LAK on r²SCAN geometries run on a-InGaZnO4 at a low density of 5.53 g/cm³, O atom (bonded to 2 In, 1 Ga and 1 Zn; 3.23 Å from the defect) at an O vacancy holding one H (charge +1; as H on metal; the missing O was bonded to 3 Ga and 1 Zn; nearest metals Ga at 2.1 Å, Zn at 2.2 Å, Ga at 2.4 Å, Ga at 2.5 Å and Ga at 3.1 Å) (remark: such values missed their lab check; a learned potential made the glass; the structure isn't a minimum in HSE06) finished: electric quadrupole coupling constant C_Q of the O-17 nucleus = 3.35 MHz